Computed values

an O vacancy near the interface of amorphous HfO₂ on monolayer WS₂ (within a-HfO₂, 4.3 Å beyond interface 2, first shell of 4 Hf) was studied in HISS (remark: one site in one model; includes a wider rearrangement of the stack; not converged with the cell's size; a lower structure may be missing; the same calculation in HSE06 missed its lab check), where its Hubbard U of the defect level, U_eff, with q = +1 as the middle charge state equals -0.42 eV.

Within r2SCAN, interstitial H near the orthorhombic HfO₂(100)/amorphous SiO₂ interface (1.8 Å from interface 1 in a-SiO₂, bonded to 1 O for q = +1 and to 1 Si for q = -1) (remark: one site in one model; the H stays a proton, with its electrons on the stack's own atoms; the same calculation in HSE06 missed its lab check) is found to have a Hubbard U of the defect level, U_eff, with q = 0 as the middle charge state of -2.92 eV.

interstitial oxygen near the interface between amorphous Al₂O₃ and the underlying amorphous InGa₃Zn₂O₈ (a-InGa₃Zn₂O₈, 2.2 Å from interface 1, neighbours 1 Al + 1 In + 1 Zn at q = +2, 2 Al + 1 Ga + 1 Zn at q = -2) was studied in HSE06 (remark: one site in one model; includes a wider rearrangement of the stack; the defect moves or rebonds away from this site; not converged with the cell's size; this method missed its lab check), where its Hubbard U of the defect level, U_eff, with q = +1 as the middle charge state equals -0.03 eV.

Within TASK, interstitial oxygen near the interface between amorphous Al₂O₃ and the underlying amorphous InGaZn₄O₇ (distance to interface 2 = 0.3 Å, in a-Al₂O₃, CN(Al) = 3 at q = 0, CN(Al) = 3 at q = -2) (remark: one site in one model; the defect moves or rebonds away from this site; not converged with the cell's size; the same calculation in HSE06 missed its lab check) is found to have a Hubbard U of the defect level, U_eff, with q = -1 as the middle charge state of -0.27 eV.

interstitial oxygen near the interface between amorphous HfO₂ and the underlying amorphous InGaZnO₄ (0.0 Å into a-HfO₂ from interface 1, q = +2: 2 O neighbours, q = -2: 1 Ga + 1 Hf + 1 Zn neighbours) was studied in TASK (remark: one site in one model; includes a wider rearrangement of the stack; the defect moves or rebonds away from this site; the same calculation in HSE06 missed its lab check), where its Hubbard U of the defect level, U_eff, with q = 0 as the middle charge state equals 1.51 eV.

a silicon vacancy close to the interface between an Al₂O₃ overlayer and 4H-SiC(0001) (4.0 Å from the Al₂O₃/4H-SiC(0001̄) interface (C face, interface 2), on the SiC side, site bonded to 4 C) was studied in HISS (remark: one site in one model; the defect moves or rebonds away from this site; includes a wider rearrangement of the stack; involves a charge that breaks a bond of the interface's own; not converged with the cell's size; a broken-symmetry spin state; the same calculation in HSE06 missed its lab check), where its Hubbard U of the defect level, U_eff, with q = -1 as the middle charge state equals -1.16 eV and its Hubbard U of the defect level, U_eff, with q = -2 as the middle charge state equals 2.03 eV.

Within r2SCAN, interstitial C near the interface of nitrided SiO2 on 4H-SiC(11-20) (0.9 Å into the 4H-SiC from interface 2, bonded to 1 O at charge +2, bonded to 1 N + 3 Si at charge -2) (remark: one site in one model; not converged with the cell's size; its depth differs with its charge; the same calculation in HSE06 missed its lab check) is found to have a Hubbard U of the defect level, U_eff, with q = +1 as the middle charge state of 0.85 eV.

Within HSE06, hydrogen at an interstitial site near the junction of monoclinic-phase ZrO₂(001) and amorphous SiO₂ (0.4 Å from interface 1 in a-SiO₂, bonded to 1 O for q = +1 and to 2 Zr for q = -1) (remark: one site in one model; the H stays a proton, with its electrons on the stack's own atoms; its depth differs with its charge; this method missed its lab check) is found to have a Hubbard U of the defect level, U_eff, with q = 0 as the middle charge state of -1.53 eV.

Within TASK, N-vacancy defect near the interface between Si₄O₅N₂ and Si(001) (within a-Si₄O₅N₂, 1.7 Å beyond interface 1, first shell of 3 Si) (remark: one site in one model; the carrier is trapped on other atoms nearby; its rebonding leaves an atom further out short of a bond; not converged with the cell's size; the same calculation in HSE06 missed its lab check) is found to have a Hubbard U of the defect level, U_eff, with q = 0 as the middle charge state of 0.23 eV.

an O vacancy near the interface of HfO2 on GaAs(110) (0.8 Å into the amorphous HfO2 from interface 1, the upper (110) face of GaAs against HfO2, at a site bonded to 1 Ga + 2 Hf) was studied in r2SCAN (remark: one site in one model; not converged with the cell's size; the same calculation in HSE06 missed its lab check), where its Hubbard U of the defect level, U_eff, with q = 0 as the middle charge state equals 1.31 eV and its Hubbard U of the defect level, U_eff, with q = -1 as the middle charge state equals 0.01 eV.

an O vacancy near the interface of Al2O3 on As-terminated GaAs(001) (4.7 Å into the amorphous Al2O3 from interface 1, the upper As-terminated (001) face of GaAs against Al2O3, at a site bonded to 2 Al) was studied in r2SCAN (remark: one site in one model; a lower structure may be missing; the same calculation in HSE06 missed its lab check), where its Hubbard U of the defect level, U_eff, with q = +1 as the middle charge state equals -0.67 eV.

Within TASK, N on O's site near the interface of amorphous SiO2 on amorphous InGaZnO4 (6.5 Å into the amorphous InGaZnO4 from interface 1, at a site bonded to 1 Ga + 1 In + 1 Zn) (remark: one site in one model; includes a wider rearrangement of the stack; not converged with the cell's size; an unsure charge correction; the same calculation in HSE06 missed its lab check) is found to have a Hubbard U of the defect level, U_eff, with q = +3 as the middle charge state of -1.35 eV.

Zn-on-Hf substitutional defect near the amorphous HfO₂/amorphous InGa₃Zn₂O₈ heterointerface (within a-HfO₂, 1.3 Å beyond interface 2, first shell of 6 O) was studied in HISS (remark: one site in one model; not converged with the cell's size; the same calculation in HSE06 missed its lab check), where its Hubbard U of the defect level, U_eff, with q = -1 as the middle charge state equals 0.20 eV.

oxygen interstitial (O_i) in amorphous Ga-Zn oxide with Ga:Zn = 2:1 (at a site where it rests at charge 0 as a peroxide ion, with O bonded to Ga at 1.90 Å, and O bonded to Zn at 2.05 Å, Zn at 2.08 Å, Ga at 2.19 Å) was studied in DD-PBE0 (remark: a learned potential made the glass; not checked against measurements, and a related check on crystals missed; a single hole may be bound too weakly; one site in one model; includes a lasting rearrangement of the glass), where its correlation energy U equals -0.57 eV.

Within r2SCAN, interstitial Si near the interface of SiO2 on Si(001) (model 3) (host a-SiO₂, depth from interface 1: 1.0 Å, bonded neighbors: 3 O at q = +2, 1 H and 3 Si at q = 0) (remark: one site in one model; includes a wider rearrangement of the stack; the defect moves or rebonds away from this site; the same calculation in HSE06 missed its lab check) is found to have a Hubbard U of the defect level, U_eff, with q = +1 as the middle charge state of -0.78 eV.

an interstitial O₂ molecule in amorphous In-Ga-Zn oxide (In:Ga:Zn = 1:4:1) (next to a void, where at charge 0 it settles as molecular O₂ in the triplet state, one O lacking metal bonds and the other forming a 2.50 Å bond to In) was studied in r2SCAN (remark: a learned potential made the glass; not checked against measurements, and a related check on crystals missed; one site in one model), where its correlation energy U equals 0.19 eV.

Within HISS, Zn-on-Hf substitutional defect near the amorphous HfO₂/amorphous InGaZn₄O₇ heterointerface (within a-HfO₂, 2.5 Å beyond interface 1, first shell of 7 O) (remark: one site in one model; involves a charge at which the stack's own anions bond to each other; not converged with the cell's size; the same calculation in HSE06 missed its lab check) is found to have a Hubbard U of the defect level, U_eff, with q = +1 as the middle charge state of -0.94 eV.

Within r2SCAN, Ga vacancy near the pseudomorphic Al₀.₂₅Ga₀.₇₅N/GaN(0001) interface (GaN (0001̄) N-face against Al₀.₂₅Ga₀.₇₅N, interface 2, 1.6 Å into GaN, site bonded to 4 N) (remark: one site in one model; the defect moves or rebonds away from this site; the same calculation in HSE06 missed its lab check) is found to have a Hubbard U of the defect level, U_eff, with q = +3 as the middle charge state of 0.89 eV.

In_As close to the HfO₂–InAs(001) interface, InAs In-terminated (at 8.2 Å into InAs off interface 1, the cation-terminated InAs (001) upper face bordering HfO₂, with bonds to 4 In) was studied in r2SCAN (remark: one site in one model; includes a wider rearrangement of the stack; not converged with the cell's size; the same calculation in HSE06 missed its lab check), where its Hubbard U of the defect level, U_eff, with q = +2 as the middle charge state equals 0.24 eV.

interstitial H near the interface of HfSiO4 on Si(001) (3.7 Å into the Si from interface 1, the upper (001) face of Si against HfSiO4, bonded to 2 Si at charge +1, bonded to 1 Si at charge -1) was studied in r2SCAN (remark: one site in one model; its depth differs with its charge; the same calculation in HSE06 missed its lab check), where its Hubbard U of the defect level, U_eff, with q = 0 as the middle charge state equals -0.55 eV.

Within HSE06, Zn-on-Al substitutional defect near the amorphous Al₂O₃/amorphous InGaZnO₄ heterointerface (within a-Al₂O₃, 5.0 Å beyond interface 1, first shell of 5 O) (remark: one site in one model; not converged with the cell's size; this method missed its lab check) is found to have a Hubbard U of the defect level, U_eff, with q = 0 as the middle charge state of 1.22 eV.

a Ge vacancy near the interface of SiO2 on Si0.75Ge0.25(001) strained to Si (6.1 Å into the Si0.75Ge0.25 from interface 2, at a site bonded to 1 Ge + 3 Si) was studied in TASK (remark: one site in one model; a nearby site is lower; a lower state of another sort isn't counted; not converged with the cell's size; the same calculation in HSE06 missed its lab check), where its Hubbard U of the defect level, U_eff, with q = 0 as the middle charge state equals 0.54 eV and its Hubbard U of the defect level, U_eff, with q = -1 as the middle charge state equals 0.26 eV.

a Ga vacancy near the interface of SiO2 on the polar faces of Al0.25Ga0.75N (5.8 Å into the Al0.25Ga0.75N from interface 1, the metal face, (0001), of Al0.25Ga0.75N against SiO2, at a site bonded to 4 N) was studied in r2SCAN (remark: one site in one model; not converged with the cell's size; an unsure charge correction; the same calculation in HSE06 missed its lab check), where its Hubbard U of the defect level, U_eff, with q = -2 as the middle charge state equals 0.45 eV.

a V_O defect in the vicinity of the interface between HfO₂ and the In-terminated (001) surface of InP (1.2 Å into the amorphous HfO2 from interface 1, the upper cation-terminated (001) face of InP against HfO2, at a site bonded to 2 Hf + 1 In) was studied in HSE06 (remark: one site in one model; a nearby site is lower; a lower state of another sort isn't counted; a lower structure may be missing; this method missed its lab check), where its Hubbard U of the defect level, U_eff, with q = +1 as the middle charge state equals -0.15 eV.

Within HSE06 (relaxed in HSE06), oxygen interstitial (O_i) in amorphous Ga-Zn oxide with Ga:Zn = 1:1 (site adopting a peroxide structure at charge 0, where one O sits 1.92 and 1.93 Å from two Ga and the other 2.04 and 2.13 Å from two Zn) (remark: a learned potential made the glass; not checked against measurements, and a related check on crystals missed; one site in one model; may include the glass's own relaxation; includes a lasting rearrangement of the glass; a lower form of another sort isn't counted) is found to have a correlation energy U of -1.04 eV.

Within HISS, Ga vacancy near the pseudomorphic In₀.₅Ga₀.₅As/InP(001) interface (8.1 Å from interface 1 on the In₀.₅Ga₀.₅As side, site with 4 As neighbors) (remark: one site in one model; a broken-symmetry spin state; the same calculation in HSE06 missed its lab check) is found to have a Hubbard U of the defect level, U_eff, with q = -2 as the middle charge state of 0.27 eV.

Within HSE06, a vacant Si site near the boundary between Si₂N₂O and a Si(001) substrate (Si side of interface 1, 0.9 Å in, 2×N + 2×Si bonding) (remark: one site in one model; a nearby site is lower; a lower state of another sort isn't counted; includes a wider rearrangement of the stack; the carrier is trapped on other atoms nearby; its rebonding leaves an atom further out short of a bond; not converged with the cell's size; this method missed its lab check) is found to have a Hubbard U of the defect level, U_eff, with q = -2 as the middle charge state of 0.51 eV.

interstitial H near Si₃N₄-covered polar faces of GaN (in GaN, 3.7 Å from the Ga-face GaN(0001)/Si₃N₄ interface (no. 1), bonded to 1 N for q = +1 and 2 Ga for q = -1) was studied in HISS (remark: one site in one model; the H stays a proton, with its electrons on the stack's own atoms; its depth differs with its charge; the same calculation in HSE06 missed its lab check), where its Hubbard U of the defect level, U_eff, with q = 0 as the middle charge state equals -0.88 eV.

Within HISS, a vacant Si site near the boundary between HfO₂ and a Si(001) substrate (4.6 Å into the Si from interface 2, the lower (001) face of Si against HfO2, at a site bonded to 4 Si) (remark: one site in one model; the same calculation in HSE06 missed its lab check) is found to have a Hubbard U of the defect level, U_eff, with q = +1 as the middle charge state of 0.23 eV.

interstitial oxygen in amorphous indium gallium zinc oxide (In:Ga:Zn = 1:1:2) (at a site where it rests at charge 0 as a peroxide ion, with O bonded to In at 2.17 Å, Zn at 2.25 Å, In at 2.31 Å, and O bonded to Zn at 1.95 Å, In at 2.12 Å) was studied in HSE06 (remark: a learned potential made the glass; not checked against measurements, and a related check on crystals missed; a single hole may be bound too weakly; one site in one model), where its correlation energy U equals -0.57 eV.

an N vacancy near the interface of pseudomorphic Al0.5Ga0.5N on GaN(0001) (1.5 Å into the Al0.5Ga0.5N from interface 2, the N face, (000-1), of GaN against Al0.5Ga0.5N, at a site bonded to 2 Al + 2 Ga) was studied in HISS (remark: one site in one model; the same calculation in HSE06 missed its lab check), where its Hubbard U of the defect level, U_eff, with q = +2 as the middle charge state equals -0.06 eV, its Hubbard U of the defect level, U_eff, with q = +1 as the middle charge state equals 2.85 eV and its Hubbard U of the defect level, U_eff, with q = 0 as the middle charge state equals 0.27 eV.

interstitial oxygen near the interface between amorphous ZrO₂ and the underlying amorphous Al₂O₃ (host: amorphous Al₂O₃, depth from interface 1: 1.5 Å, coordination at charge +2: 1 Al + 3 Zr, at charge -2: 3 Al + 1 Zr) was studied in r2SCAN (remark: one site in one model; the defect moves or rebonds away from this site; not converged with the cell's size; its depth differs with its charge; the same calculation in HSE06 missed its lab check), where its Hubbard U of the defect level, U_eff, with q = 0 as the middle charge state equals 1.63 eV.